| Crystal | Space group | System | Functional | Remark | Result |
|---|---|---|---|---|---|
| clean p(2×2)-reconstructed Ge(100) surface with asymmetric (buckled) dimers after uptake of 3.1 HF/nm² | - | A = 1.28 nm² per surface cell | r2SCAN+rVV10 | this method missed its lab check on level shifts | vacuum-level shift ΔE_vac from the unmodified surface, with the slab-interior potential as reference 0.98 eV |
| Ti5Si3 | P63/mcm | 0.2 at.% excess Ti | r2SCAN + transition-state theory with r2SCAN vibrations | this method missed its lab check on diffusion in compounds; uses lower magnetic states in which it wasn't relaxed; a lower path may exist | Ea of Si net-transport diffusivity (not tracer) at 300 °C, ∥ c 3.20 eV; log10 of the mass-transport (non-tracer) diffusion coefficient of Si along the c axis in cm²/s at 100 °C -46.8; log10 of the mass-transport (non-tracer) diffusion coefficient of Si along the c axis in cm²/s at 300 °C -31.8; log10 of the mass-transport (non-tracer) diffusion coefficient of Si along the c axis in cm²/s at 400 °C -27.6; D0,c(Si), net-transport diffusivity, not tracer 0.0002 cm²/s; ΔV* for Si diffusion ∥ c (net transport, not tracer) 0.63 atomic volumes |
| monoclinic hafnia | P21/c | V(O)–F(O), charge -2, spin 1/2, on the O site with 4 Hf at a mean 2.20 Å and the O site with 3 Hf at a mean 2.08 Å, about C1 symmetry, nucleus: Hf with 6 O at 2.13 to 2.32 Å, 3.17 Å from the atom with the most spin | HSE06 | hardly checked against measurements for such a metal; the orbital term is left out, and may be large; the isotropic part lacks core polarization | isotropic hyperfine coupling constant of ¹⁷⁷Hf 87.8 MHz; axial part (A∥ − A_iso)/2 of the ¹⁷⁷Hf hyperfine tensor 7.60 MHz |
| bare TiN(100) | - | reaction [C6H13S]* + MoO2Cl2 → Cl* + [C6H13S]MoO2Cl at a full inhibitor layer of hexanethiol (bound by HexSH → C6H13S* + ½ H2; 5.6 per nm²), 1.78 nm² cell | optB88-vdW//r2SCAN+rVV10 | not checked against measurements; other bonds change too | ΔE_rxn (separated reactants → separated products) 1.43 eV |